{"formula": "Ru2RhNi2Pt5", "sg": "R-3m, rhombohedral", "xc": "DFT-r2SCAN", "density of states within about 0.2 eV of the Fermi energy [states/eV per atom]": 1.452}